First-principles data

crystal & symmetry & case & theory & remark & result \\
\hline
first transition state in the aqueous oxidation of the Si-Ge bond of SiH2(GeH3)-GeH3 (a cluster model of SiGe) by HO2⁻ & - & 3 further explicit waters, etchant at 1 mol/L, multistep oxidation; at this point: Si-O forms & B3LYP-D4/C-PCM & - & Si-Ge distance (bond to the leaving group) 2.391 Å; magnitude of the imaginary frequency 86 cm-1; Si-O distance (forming bond) 2.319 Å; angle between the forming bond and the bond to the leaving group 81 degrees \\
amorphous TiO$_2$ surface with an OH density of 4.1 nm⁻² & - & tetrakis(dimethylamido)hafnium adsorbed on a full inhibitor layer of butylphosphonic acid (bound by BuPO3H2 + OH* → PC4H10O3* + H2O; 3.4 per nm²), 1.46 nm² supercell, gas pressure 10 Pa & transition-state theory on r²SCAN+rVV10 & not checked against measurements; one patch of a glass that a learned potential made; with estimated vibrations & log10 of the equilibrium fractional coverage by the intact molecule, ignoring reactions (250 °C) -6.3 \\
otherwise hydrogen-terminated Ge(110) surface & - & reaction Si2H6(g) → Si2H5* + H* (dissociative adsorption) at two bonded surface atoms (bare Ge and bare Ge), surface cell area 1.36 nm² & RPBE//r²SCAN+rVV10 & not checked against measurements & adsorption energy before reaction (negative if bound) 0.24 eV; reaction energy (from the separated reactants to the product) -0.67 eV \\
scission of CH$_2$NH$_2$* into CHNH$_2$* and H* on the (011) face of IrSi terminated by Si (axes b < a < c) & - & - & r²SCAN+rVV10//rev-vdW-DF2 & the same calculation in rev-vdW-DF2 missed its lab check & activation barrier from the adsorbed reactant 0.88 eV \\
missing silicon atom near the interface of pseudomorphic Si$_{0.5}$Ge$_{0.5}$ on Si(001) & - & d$_{int}$ = 3.5 Å in Si$_{0.5}$Ge$_{0.5}$ (interface #1), 1NN shell: 2 Ge, 2 Si & HISS & one site in one model; the same calculation in HSE06 missed its lab check & effective correlation energy U (charge -1) 0.28 eV \\
bare Mo(110) versus amorphous SiO2 with 4.1 OH per nm² & - & initial uptake of MoO2Cl2 after the inhibitor 2,2,6,6-tetramethyl-3,5-heptanedione (enol) (100 Pa; a layer with a one-molecule gap in each cell wherever it stays), precursor at 10 Pa & transition-state theory on r²SCAN+rVV10 (no better than guessing on published processes) & this method missed its lab check on sticking probabilities; first steps on ideal surfaces, not a film's selectivity; one patch of a glass that a learned potential made; the slab has a lower form; this approach missed its lab check on selectivity; uptake on Mo(110) may be too high; uptake on SiO2 may be too low & log10 of the uptake rate on Mo(110) over that on SiO2 (250 °C) 0.8; log10 of the uptake rate on Mo(110) over that on SiO2 (400 °C) 1.7; log10 of the uptake rate on Mo(110) over that on SiO2 (550 °C) 2.2 \\
2H-WS$_2$ & P6$_3$/mmc & sulfur divacancy, 2H polytype, at the measured lattice, charge 0, atom: W with 4 S at 2.39 Å and 2 W at 2.83 Å, 2.3 Å from the defect & PBEsol ΔSCF on r²SCAN geometries & such values missed their lab check, which had only other elements & core-level W 4f binding-energy shift (relative to the perfect crystal) -0.13 eV \\
α-quartz SiO$_2$ & P3$_2$21 & pair made of C at the Si position and a native O interstitial, charge +1, spin 1/2, about C1 symmetry, nucleus: O with 1 O at 1.33 Å, part of the defect and with the most spin & HSE06 & - & net p spin on the atom (in its PAW sphere) 0.600 electrons \\